First-principles data

## silicon(IV) oxide (SiO$_{2}$), O primary knock-on atom (PKA), α-quartz type, PKA coordinated by 2 Si, 180-atom supercell, 0 K, recoil direction [-0.02 0.02 0.01 -1], 43° from the direction to a bonded neighbor, impact parameter 1.1 Å with the Si atom 1.2 Å ahead
r²SCAN molecular dynamics results
remark: this method missed its lab check in oxides; from the kinematics of one head-on collision with a free atom
minimum Xe ion energy to give the threshold recoil (for any lasting damage): 55.8 eV
minimum electron energy to give the threshold recoil (for any lasting damage): 139 keV

## P-doped Rh Σ5 (210)[001] symmetric tilt grain boundary (fcc), substitutional at a Rh site 1.2 Å from the GB plane, one solute per 0.81 nm²
r²SCAN results
remark: this method missed its lab check
segregation energy from a substitutional site in bulk Rh (negative if bound): -1.76 eV

## initially bare anatase TiO$_{2}$(101) surface at an adsorbed HBr coverage of 2.6 nm⁻², removal of one surface atom as H2O(g), 1.16 nm² surface cell
RPBE//r²SCAN+rVV10 results
remark: not checked against measurements; an upper bound
removal energy (at the easiest site found, with any ligands taken from the surface): 0.60 eV

## the gas-phase dissociative electron attachment e⁻ + BS → B⁻ + S
r²SCAN-D4//ωB97X-D3(BJ) results
remark: not checked against measurements
thermochemical threshold energy at 0 K: 5.54 eV

## amorphous form of Ga$_{2}$O$_{3}$, Ga atom (bonded to 5 O; 2.46 Å from the defect) at an O vacancy (charge +2; the missing O was bonded to 3 Ga; nearest metals Ga at 2.4 Å, Ga at 2.5 Å, Ga at 2.6 Å, Ga at 3.5 Å and Ga at 3.5 Å)
LAK on r²SCAN geometries results
remark: such values missed their lab check; a learned potential made the glass; includes a lasting rearrangement of the glass
quadrupole coupling C_Q of ⁷¹Ga: 23.0 MHz

## O at an interstitial site in low-density amorphous InGaZnO$_{4}$, ρ = 5.24 g cm⁻³, site with a peroxide configuration at q = 0, one O bonded to two In (2.14, 2.15 Å), the other to Zn (2.04 Å) and In (2.28 Å)
DD-PBE0 results
remark: a learned potential made the glass; not checked against measurements, and a related check on crystals missed; a single hole may be bound too weakly; one site in one model
transition level below conduction band (0/-1): 1.22 eV
transition level above valence band (0/-1): 2.51 eV

## adsorbate-free Ir (111) facet, N atom (bonded to 2 C and Zr, and to Ir of the surface; one of 2 alike) of intact adsorbed Zr(NMe2)4, θ = 0.98 nm⁻²
r²SCAN+rVV10 results
bond length N-C: 1.47 Å
bond length N-Zr: 2.38 Å
bond length N-Ir (to the surface): 2.12 Å
height above the adsorbate-free surface's top heavy atom: 2.3 Å

## NH$_{3}$-assisted hydrolysis of the Si–C bond in Si(OH)$_{3}$-CH$_{3}$ (a low-k organosilicate cluster model) in aqueous solution, 3 additional explicit H₂O, etchant at 1 mol L⁻¹, associative reaction path
DLPNO-CCSD(T)/CBS//B3LYP-D4 plus ωB97M-V/SMD solvation results
remark: this method missed its lab check
Gibbs energy barrier at 25 °C (largest rise from the reactants or any minimum reached first): 171.0 kJ/mol
log10 of the Eyring rate per bond in s⁻¹ (25 °C, 1 mol/L of etchant): -17.2

## zinc-blende SiGe (F-43m), interstitial Si, an ordered alloy, charge -1, spin 1/2, about C1 symmetry, nucleus: Si with 3 Ge at 2.34 to 2.56 Å and 1 Si at 2.46 Å, part of the defect, 2.55 Å from the atom with the most spin
PBEsol on HSE06 geometries results
remark: the state is in doubt; probably depends on the cell's size
net spin on the atom (in its Voronoi cell): 0.107 electrons

## gaseous Rh(CO)2(NO), name: dicarbonyl(nitrosyl)rhodium
ωB97M-V//ωB97X-D3(BJ) results
N 2p share of the extra electron's orbital in the relaxed anion: 46 %
O 2p share of the extra electron's orbital in the relaxed anion: 35 %
C 2p share of the extra electron's orbital in the relaxed anion: 12 %
root-mean-square radius of the extra electron's orbital in the relaxed anion: 2.0 Å

## Ga vacancy near the interface of Al2O3 on GaN(0001), 4.2-Å depth in GaN relative to interface 2, (000$\bar{1}$) (N-polar) GaN face adjoining Al$_{2}$O$_{3}$, bonded to 4 N atoms
TASK results
remark: one site in one model; a metastable level in HSE06; the defect moves or rebonds away from this site; includes a wider rearrangement of the stack; not converged with the cell's size; a broken-symmetry spin state; the same calculation in HSE06 missed its lab check
transition level above valence band of GaN (+2/+1): 0.23 eV

## ruthenium monoaluminide (RuAl) (Pm$\bar{3}$m), interstitial H diffusion, without tunneling correction
r²SCAN + harmonic transition-state theory results
remark: not checked against measurements
log10 of the diffusivity in m²/s (100 °C): -8.7
log10 of the diffusivity in m²/s (400 °C): -7.8
log10 of the diffusivity in m²/s (800 °C): -7.3
activation energy of diffusion (Arrhenius slope at 400 °C): 0.15 eV
log10 of the diffusion prefactor D0 in m²/s (400 °C): -6.6

## amorphous HfO$_{2}$ with 6.7 OH per 100 Å² of surface, reaction HfCl4 → HfCl3* + Cl* at a full inhibitor layer of 2,2,6,6-tetramethyl-3,5-heptanedione (enol) (bound by Hthd + OH* → C11H19O2* + H2O; 1.7 per nm²), 1.19 nm² supercell
optB88-vdW//r²SCAN+rVV10 results
remark: not checked against measurements; from a constrained structure, not a true saddle; one patch of a glass that a learned potential made; the top may be a constrained point on the way into the layer
transition-state energy (relative to the separated reactants): 0.86 eV
shift of the transition-state energy by the inhibitor (inhibited less uninhibited surface, each at its best site): 2.86 eV

## gas-phase dissociative ionization e⁻ + InCl2(NEtMe) → InCl(NEtMe) + Cl⁺ + 2 e⁻
r²SCAN-D4//ωB97X-D3(BJ) results
remark: not checked against measurements
thermochemical threshold energy at 0 K: 16.62 eV

## gaseous CuCp(py), name: (cyclopentadienyl)(pyridine)copper
B2GP-PLYP-D3(BJ)//ωB97X-D3(BJ) results
remark: not checked against measurements; the double hybrid and the other functionals disagree
vertical ionization energy: 7.49 eV
adiabatic ionization energy: 7.31 eV

## amorphous CaMgSi2O6, reaction Mg-O + H2O → Mg-OH + H-O of one molecule with one Mg-O bond, at one 1.97 Å bond picked as typical, with the attacked Mg bonded to 6 O, and the leaving O to 1 Si, 1 Mg and 1 Ca at angles of 101° and 129° to the bond
PBE0-D3(BJ) on r²SCAN+rVV10 geometries results
remark: a learned potential made the glass; the attacked bond doesn't fully break
calculated gap of the cell at Γ (at the transition state): 6.27 eV
calculated gap of the cell at Γ (in the product): 6.14 eV

## amorphous phase of In-Ga-Zn-O with 5:1:3 cation stoichiometry, O atom (bonded to 2 In and 2 Zn; 3.21 Å from the defect) at an O vacancy holding two H (charge 0; as two H on metals; the missing O was bonded to 3 In and 1 Zn; nearest metals In at 1.9 Å, In at 2.5 Å, In at 2.5 Å, Zn at 2.6 Å and In at 3.6 Å)
LAK on r²SCAN geometries results
remark: such values missed their lab check; a learned potential made the glass
quadrupole coupling C_Q of ¹⁷O: 1.60 MHz

## amorphous SiO$_{2}$ containing one OH for every six silicon atoms (simulated as Si$_{36}$O$_{75}$H$_{6}$), one Kr atom, bottleneck geometry for a single cell: centre to nearest atom of the empty glass 0.87 Å, shortest guest–glass separation Kr···H 2.74 Å
transition-state theory on r²SCAN+rVV10 results
remark: not checked against measurements; the glass is a bond-switching model; uncertain by an order of magnitude or more; a real film may be far more permeable
log10 of the permeability in mol/(m s Pa) (that cell's, dilute gas, 200 °C): -24.6
log10 of the permeability in mol/(m s Pa) (that cell's, dilute gas, 400 °C): -21.4

## interstitial O$_{2}$ molecule in amorphous In-Ga-Zn oxide (In:Ga:Zn = 2:1:1), next to a void, where at charge 0 it settles as molecular O$_{2}$ in the triplet state, one O lacking metal bonds and the other forming a 2.49 Å bond to Zn
HSE06 (relaxed in HSE06) results
remark: a learned potential made the glass; not checked against measurements, and a related check on crystals missed; one site in one model; includes a lasting rearrangement of the glass
transition level below conduction band (0/-2): 0.42 eV
transition level below conduction band (-1/-2): 0.41 eV

## amorphous Y$_{2}$Si$_{2}$O$_{7}$ network, reaction Y-O + H2O → Y-OH + H-O of one molecule with one Y-O bond, one site picked for a low TS, d(Y–O) = 2.32 Å, CN(attacked Y) = 8 O, CN(leaving O) = 1 Si + 2 Y, angles to the bond at O = 100°, 163°
rev-vdW-DF2 on r²SCAN+rVV10 geometries results
remark: not checked against measurements; a learned potential made the glass; other bonds change too; the search is unsure in glasses with a metal
energy of the molecule beside the bond before it reacts (relative to the free gas and the empty glass): -1.52 eV

## O vacancy near the interface of monoclinic HfO$_{2}$(001) on amorphous SiO$_{2}$, site bonded to 4 Hf atoms, 2.6 Å on the monoclinic HfO$_{2}$ side of interface 2
HSE06 results
remark: one site in one model; this method missed its lab check
transition level above valence band of monoclinic HfO2 (+2/+1): 3.84 eV
transition level below conduction band of monoclinic HfO2 (+2/+1): 1.85 eV
transition level above valence band of amorphous SiO2 (+2/+1): 4.44 eV
transition level below conduction band of amorphous SiO2 (+2/+1): 3.03 eV
transition level above valence band of monoclinic HfO2 (+1/0): 4.03 eV
transition level below conduction band of monoclinic HfO2 (+1/0): 1.66 eV

## amorphous indium-zinc oxide (1:2 In:Zn), O atom (neighbours Zn at 1.92 Å (which has 4 O), Zn at 1.95 Å (4 O), In at 2.09 Å (6 O); 3.96 Å from the defect) at an O vacancy (charge 0; the missing O was bonded to 2 In and 2 Zn; nearest metals In at 1.5 Å, Zn at 1.9 Å, In at 2.6 Å, Zn at 3.0 Å and Zn at 3.0 Å)
LAK on r²SCAN geometries results
remark: such values missed their lab check; a learned potential made the glass
quadrupole coupling C_Q of ¹⁷O: 5.16 MHz
field-gradient asymmetry η: 0.76

## an isolated pair of neutral Na and Pb atoms, lowest electronic state found, positive if the Pb end is positive
scalar-relativistic r²SCAN results
dipole moment (2 Å apart): -3.85 D
dipole moment (2.2 Å apart): -4.67 D
dipole moment (2.4 Å apart): -5.33 D
dipole moment (2.6 Å apart): -5.89 D

## L12 PdCu3 (Pm-3m)
TASK results
remark: not checked against measurements
ballistic conductance per area (across the (001) plane): 0.888 ×10¹⁵ S/m²
ballistic conductance per area (across the (110) plane): 0.960 ×10¹⁵ S/m²
ballistic conductance per area (across the (111) plane): 0.930 ×10¹⁵ S/m²
ballistic conductance per area (mean over all planes): 0.928 ×10¹⁵ S/m²